Simulation summary

Calculations on the reaction [C5H9N2]* + RuO4 → [C5H9N2]O2RuO2* at a full inhibitor layer of 1,3-dimethylimidazol-2-ylidene (bound by IMe + H* → C5H9N2*; 0.7 per nm²) on methylated amorphous SiO2 (a model of SiOCH), with 2.8 Si-CH3 and 1.4 OH per nm² (1.45 nm² cell) with optB88-vdW//r2SCAN+rVV10 (remark: not checked against measurements; an unconfirmed saddle; one patch of a glass that a learned potential made; the slab may have a lower form) yield a transition-state energy (relative to the separated reactants) of 0.16 eV and an activation barrier (from the adsorbed state) of 0.69 eV.
With ωB97M-V//r2SCAN+rVV10 with a CCSD(T) cluster correction, we obtain for the reaction N-H* + SiMe3(NMe2) → N-SiMe3* + HNMe2 (SiMe3(NMe2) = (dimethylamino)trimethylsilane) on β-Si3N4(0001) with a mixed termination of Si-H at 6.0 nm⁻² and NH at 6.0 nm⁻² (in-plane cell area 1.50 nm²) (remark: r2SCAN+rVV10 missed its lab check on barriers) a transition-state energy (relative to the separated reactants) of 1.36 eV.
With r2SCAN+rVV10, we obtain for the reaction Hf(MeCp)2Me(OMe) → C14H19HfO* + H* (by C-H scission; Hf(MeCp)2Me(OMe) = methoxo(methyl)bis(methylcyclopentadienyl)hafnium) at a full inhibitor layer of pyridine (bound by pyridine → C5H4N* + ½ H2; 4.7 per nm²) on pristine W(110) (in-plane cell area 1.48 nm²) (remark: not checked against measurements; the inhibitors move aside, over an unknown barrier) a transition-state energy (relative to the separated reactants) of 2.05 eV, an activation barrier (from the adsorbed state) of 2.76 eV and a shift of the transition-state energy by the inhibitor (inhibited less uninhibited surface, each at its best site) of 4.99 eV.
With rev-vdW-DF2//r2SCAN+rVV10, we obtain for the reaction Mo(CO)6 → Mo(CO)5* + CO at a full inhibitor layer of ethanol (bound by EtOH + OH* → C2H5O* + H2O; 5.4 per nm²) on amorphous Al2O3 with 7.2 OH/nm² (in-plane cell area 1.11 nm²) (remark: not checked against measurements; a higher saddle may lie on the way; a surface atom is drawn up, over an unknown barrier; an unconfirmed saddle; one patch of a glass that a learned potential made; the slab has a lower form) a transition-state energy (relative to the separated reactants) of 2.43 eV and an activation barrier (from the adsorbed state) of 2.91 eV.
Calculations on the reaction Hf(NMe2)4 → C8H23HfN4* + H* (by C-H scission; Hf(NMe2)4 = tetrakis(dimethylamido)hafnium) at a full inhibitor layer of ethanol (bound by EtOH → C2H5O* + ½ H2; 5.7 per nm²), less one molecule per cell, on pristine Ru(0001) (in-plane cell area 1.57 nm²) with r2SCAN+rVV10 (remark: not checked against measurements; an unconfirmed saddle; the inhibitors move aside, over an unknown barrier) yield a transition-state energy (relative to the separated reactants) of -0.04 eV, an activation barrier (from the adsorbed state) of 0.54 eV and a shift of the transition-state energy by the inhibitor (inhibited less uninhibited surface, each at its best site) of 3.54 eV.
Calculations on the reaction O-H* + HfCl4 → O-HfCl3* + HCl at a full inhibitor layer of trimethoxy(propyl)silane (bound by Si(nPr)(OMe)3 + H* → SiC5H13O2* + CH4O; 1.8 per nm²), less one molecule per cell, on TiN(111) covered by a complete O layer continuing the N sublattice, with H on one third of the O atoms (in-plane cell area 1.62 nm²) with optB88-vdW//r2SCAN+rVV10 (remark: not checked against measurements) yield a transition-state energy (relative to the separated reactants) of -1.02 eV, an activation barrier (from the adsorbed state) of 0.58 eV, a shift of the transition-state energy by the inhibitor (inhibited less uninhibited surface, each at its best site) of 0.05 eV, a reaction energy (from the separated reactants to the adsorbed products) of -1.81 eV and a reaction energy (from the separated reactants to the separated products) of -1.42 eV.
With r2SCAN+rVV10, we obtain for the reaction O-H* + Hf(OtBu)4 → O-Hf(OtBu)3* + tBuOH (Hf(OtBu)4 = tetrakis(tert-butoxo)hafnium) at a full inhibitor layer of butanethiol (bound by BuSH + OH* → C4H9S* + H2O; 3.3 per nm²) on amorphous HfO2 with 6.7 OH/nm² (in-plane cell area 1.19 nm²) (remark: not checked against measurements; a surface atom is drawn up, over an unknown barrier; an unconfirmed saddle; one patch of a glass that a learned potential made) a transition-state energy (relative to the separated reactants) of 0.46 eV and a shift of the transition-state energy by the inhibitor (inhibited less uninhibited surface, each at its best site) of 2.54 eV.